Calculated properties

With r²SCAN, we obtain for Pb₂O₃ (#14) a band gap pressure coefficient of 19.3 meV/GPa, a calculated volume deformation potential of the band gap aV of -1.49 eV, a calculated volume deformation potential of the minimum direct band gap of -0.56 eV and a bulk modulus (K) of 77.5 GPa.
Calculations on Sr₂CaO₃ (#70) with r²SCAN yield a band gap pressure coefficient of -5.5 meV/GPa, a calculated volume deformation potential of the band gap aV of 0.55 eV, a calculated volume deformation potential of the minimum direct band gap of 0.52 eV and a bulk modulus (K) of 99.4 GPa.
With r²SCAN+rVV10, we obtain for Ta₃TeI₇ (#186) a band gap pressure coefficient of -3.8 meV/GPa, a calculated volume deformation potential of the band gap aV of 0.09 eV, a calculated volume deformation potential of the minimum direct band gap of 0.04 eV and a bulk modulus (K) of 24.6 GPa.
Calculations on Ca₃Rh₂Ge₃O₁₂ (#230) with r²SCAN yield a band gap pressure coefficient of 17.8 meV/GPa, a calculated volume deformation potential of the band gap aV of -2.60 eV, a calculated volume deformation potential of the minimum direct band gap of -2.52 eV and a bulk modulus (K) of 146 GPa.
With r²SCAN, we obtain for Ba₃YB₉O₁₈ (#176) a band gap pressure coefficient of 81.0 meV/GPa, a calculated volume deformation potential of the band gap aV of -3.97 eV and a bulk modulus (K) of 49.0 GPa.
With r²SCAN, we obtain for Li₄Al₃Ge₃O₁₂Cl sodalite a band gap pressure coefficient of 99.6 meV/GPa, a calculated volume deformation potential of the band gap aV of -5.49 eV, a calculated volume deformation potential of the minimum direct band gap of -5.50 eV and a bulk modulus (K) of 55.1 GPa.
With r²SCAN, we obtain for chalcopyrite CuBSe₂ a band gap pressure coefficient of -19.8 meV/GPa, a calculated volume deformation potential of the band gap aV of 1.93 eV, a calculated volume deformation potential of the minimum direct band gap of 1.93 eV and a bulk modulus (K) of 97.7 GPa.
With r²SCAN+rVV10, we obtain for HfS₃ (#63) a band gap pressure coefficient of -65.4 meV/GPa, a calculated volume deformation potential of the band gap aV of 2.35 eV, a calculated volume deformation potential of the minimum direct band gap of 2.35 eV and a bulk modulus (K) of 35.9 GPa.